Formula	Symmetry	Theory	Absorption cross section per unit volume of a small sphere in water from 400 to 700 nm [μm²/μm³]	Absorption cross section per unit volume of a small sphere in water from 700 to 1350 nm [μm²/μm³]
EuTiN2	Pmmn, No. 59	DFT (r2SCAN)	8.3	8.0
KYB12	Fm-3m	DFT (r2SCAN)	5.2	0.25